1. amorphous SiO2 with 4.1 OH per nm², 1,3-diisopropylimidazol-2-ylidene adsorbed, 1.45 nm² cell: r²SCAN+rVV10 (remark: one patch of a glass that a learned potential made; the slab has a lower form) shortest distance from the molecule's C to the surface's Si 1.94 Å, total Bader charge of the adsorbed molecule 0.11 e